Task: estimate the GGA-PBEsol result for SrB2C2 (I4/mcm) (remark: without LO-TO splitting).
Answer: maximum zone-center phonon frequency (no LO-TO splitting) 1258 cm⁻¹

Task: estimate the PET-OMAD-S+D3(BJ) (machine-learned potential) result for PbBrI (R-3m) ((0001) biaxial strain, ε = -2%) (remark: without LO-TO splitting).
Answer: maximum zone-center phonon frequency (no LO-TO splitting) 142 cm⁻¹

Q: What does r2SCAN+rVV10 give for Pt4CuAl3 (P4/mmm) (remark: doubtful: it includes the strain energy of another functional's geometry)?
A: The heat of formation is -0.9 eV per atom.

Task: estimate the GGA-PBEsol result for KRbAl2S4 (Pm).
Answer: computed electronic band gap 3.2 eV

Q: What does GGA-PBEsol give for Ir7In (Fm-3m)?
A: The volume per atom is 15 Å^3/atom.

Q: What does PET-OMat-S (machine-learned potential) give for L12 Pt3In (+3.6% axial strain along [001] at fixed cross-section) (remark: without LO-TO splitting)?
A: The maximum zone-center phonon frequency (no LO-TO splitting) is 160 cm⁻¹.

Q: What does HSE give for SrNiSiGe2 (Fmm2)?
A: The computed electronic band gap is 0.0 eV.

Task: estimate the HSE result for Ir2Rh2Cu (Cm) (at 20 GPa).
Answer: computed electronic band gap 0.0 eV

Q: What does SevenNet-l3i5 (machine-learned potential) give for NaLiZnTe2 (P3m1)?
A: The bulk modulus is 25 GPa.

Q: What does r2SCAN+rVV10 give for MoN2F4 (P-1) (+1.6% [100] uniaxial strain)?
A: The unit cell dimension a is 3.316 angstrom, the unit-cell edge length b is 4.439 angstrom, the c-axis length is 7.560 angstrom, the calculated density is 3.012 g/cc, the avg. NN distance r_NN is 1.689 angstrom and the minimum first-shell distance around F is 1.874 angstrom.

Q: What does GGA-PBEsol give for TaW3Si8 (Pmmm)?
A: The heat of formation is -0.5 eV per atom.

Task: estimate the GGA-PBEsol result for ZrAuCuAl (F-43m) (in the ZrNiCuAl lattice).
Answer: lowest optical-branch frequency at the BZ center (negative for an imaginary mode) 140.9 cm⁻¹

Task: estimate the MN15-L result for Mg3BN3 (P4/mmm) (remark: doubtful).
Answer: hole eff. mass (directional harmonic avg.) 0.764 m₀

Task: estimate the GGA-PBEsol result for GdAgO2 (R-3m).
Answer: unit cell dimension a 3.563 angstrom, c-axis length 18.36 angstrom, calculated density 7.331 g/cc and avg. NN distance r_NN 2.096 angstrom

Task: estimate the r2SCAN+D4 result for Ba2OBrI (C2/m) (remark: without LO-TO splitting).
Answer: maximum zone-center phonon frequency (no LO-TO splitting) 408 cm⁻¹

Q: What does GGA-PBEsol give for TiNiCuAl (F-43m) ((001) biaxial strain, ε = -0.5%)?
A: The volume per atom is 13 Å^3/atom.

Q: What does GGA-PBEsol give for CoAlF6 (R-3)?
A: The magnetic moment is 0.5 μ_B/atom.

Q: What does CHGNet 0.3.0 (machine-learned potential) give for La2NiP2 (I4/mmm) (+3% biaxial (100) strain at constant perpendicular cell length) (remark: without LO-TO splitting)?
A: The maximum zone-center phonon frequency (no LO-TO splitting) is 340 cm⁻¹.

Task: estimate the r²SCAN result for Pd2Sn3 (P-3m1) (in the Pd2Ga3 lattice).
Answer: average DOS within approximately ±0.2 eV of the Fermi level 0.347 states/eV per atom

Task: estimate the DFT-LDA result for L12 Fe3Ga (Pm-3m) (under +4.5% shear between [001] and [110]).
Answer: average DOS within approximately ±0.2 eV of the Fermi level 0.479 states/eV per atom, average Fermi velocity 2.887 10⁵ m/s, spin polarisation of the electronic states near the Fermi level -27.48 %, largest local magnetic moment (spin contribution) 2.355 μ_B, elastic strain energy 10.26 meV atom⁻¹ and τ 6.394 GPa
In the lab, unstrained Fe3Ga (Fm-3m) shows an ordered moment of 2.18 μB (for Fe, 298 K, site D).

Task: estimate the DFT-LDA result for Y2SnC (R-3m).
Answer: average DOS within approximately ±0.2 eV of the Fermi level 0.362 states/eV per atom and average Fermi velocity 5.284 10⁵ m/s

Task: estimate the r2SCAN+D3(BJ) result for BaV2As2O11 (R-3m).
Answer: computed electronic band gap 0.8 eV

Task: estimate the DD-RSH-CAM result for monoclinic Y2O3.
Answer: computed lowest direct bandgap 7.317 eV
Measurements on Y2O3 (cubic, Ia-3) find a band gap of 5.6 eV.

Q: What does PET-OMat-S (machine-learned potential) give for In2AlAsSb2 (P3m1) ((0001) biaxial strain, ε = -1%)?
A: The lowest optical-branch frequency at the BZ center (negative for an imaginary mode) is 23.43 cm⁻¹.